Computed values

In2O3 in C2/m, no. 12, at 15 GPa by PBEsol+D3(BJ) => directionally averaged hole effective mass (harmonic mean) 1.171 m0
C10H8N2S in P-1, no. 2, at 1.5 GPa by rVV10 (remark: doubtful) => directionally averaged hole effective mass (harmonic mean) 2.929 m0
C9H6FNO3Se in P-1, no. 2, on the lattice of C9H6FNO3S by r2SCAN+D3(BJ) (remark: doubtful: two programs disagree under rVV10) => directionally averaged hole effective mass (harmonic mean) 3.398 m0
MgPbZn4Te6 in P3m1 by r2SCAN meta-GGA => directionally averaged hole effective mass (harmonic mean) 0.378 m0